Calculations on the recoil ejection of F from the surface of Si(100)-(2×1), with one Cl on each dimer atom, then modified (Cl replaced by F: 1.7 per nm²) (kick along the outward normal to the F atom, which has 1 F-Si bond to the surface and lies 0.44 Å below the highest atom, 1.18 nm² cell at 0 K) with DFT-r2SCAN yield a length of its F-Si bond to the surface (before the kick) of 1.61 Å and a Bader charge of the kicked F (before the kick) of -0.85 e.

With DFT-r2SCAN, we obtain for the recoil ejection of F from the surface of initially bare α-quartz SiO2(0001), closed by siloxane bridges, then modified (added HF: 0.7 per nm²) (outermost F atom with 1 F-Si bond to the surface, recoil along the outward surface normal, 1.44 nm² cell, 0 K) a length of its F-Si bond to the surface (before the kick) of 1.57 Å, a Bader charge of the kicked F (before the kick) of -0.83 e and a mean Bader charge of the Si bonded to it (before the kick) of 3.25 e.